Crystal  Space group  Functional  Result
C14H19NO5S  #4  r2SCAN+rVV10  mean Bader effective charge Q_B of C 0.18 e; mean Bader effective charge Q_B of H 0.07 e; mean Bader effective charge Q_B of O -1.27 e; mean Bader effective charge Q_B of N -1.34 e; mean Bader effective charge Q_B of S 3.77 e
Bi3Th5  #193  r2SCAN+rVV10  mean Bader effective charge Q_B of Th 0.93 e; mean Bader effective charge Q_B of Bi -1.54 e
KCuF6  R-3m  DFT (r2SCAN)  mean Bader effective charge Q_B of K 0.93 e; mean Bader effective charge Q_B of Cu 1.91 e; mean Bader effective charge Q_B of F -0.47 e
WNa3F8  #15  r2SCAN+U  mean Bader effective charge Q_B of Na 0.91 e; mean Bader effective charge Q_B of W 3.18 e; mean Bader effective charge Q_B of F -0.74 e
Ag4Mg2Sc3  #164  DFT (r2SCAN)  mean Bader effective charge Q_B of Sc 1.36 e; mean Bader effective charge Q_B of Mg 1.46 e; mean Bader effective charge Q_B of Ag -1.75 e
K2CaPbSb2  Ibam  r2SCAN+rVV10  mean Bader effective charge Q_B of K 0.77 e; mean Bader effective charge Q_B of Ca 1.35 e; mean Bader effective charge Q_B of Pb 0.16 e; mean Bader effective charge Q_B of Sb -1.52 e
SrCmI4  #15  r2SCAN+rVV10  mean Bader effective charge Q_B of Sr 1.56 e; Bader partial charge averaged over Cm sites 1.33 e; mean Bader effective charge Q_B of I -0.72 e
In4AgPt3Sr2  #115  DFT (r2SCAN)  mean Bader effective charge Q_B of Sr 1.46 e; mean Bader effective charge Q_B of Pt -1.38 e; mean Bader effective charge Q_B of Ag -0.46 e; mean Bader effective charge Q_B of In 0.42 e
RbHgI  P4/nmm  r2SCAN+rVV10  mean Bader effective charge Q_B of Rb 0.81 e; mean Bader effective charge Q_B of Hg -0.05 e; mean Bader effective charge Q_B of I -0.76 e
MoGaSr4O8  #65  r2SCAN+U  mean Bader effective charge Q_B of Sr 1.59 e; mean Bader effective charge Q_B of Ga 2.00 e; mean Bader effective charge Q_B of Mo 2.61 e; mean Bader effective charge Q_B of O -1.37 e
CeAsO4Br  #12  DFT (r2SCAN)  mean Bader effective charge Q_B of Ce 2.45 e; mean Bader effective charge Q_B of As 2.88 e; mean Bader effective charge Q_B of O -1.21 e; mean Bader effective charge Q_B of Br -0.51 e
NiMnV6  #200  DFT (r2SCAN)  mean Bader effective charge Q_B of V 0.45 e; mean Bader effective charge Q_B of Mn -1.19 e; mean Bader effective charge Q_B of Ni -1.52 e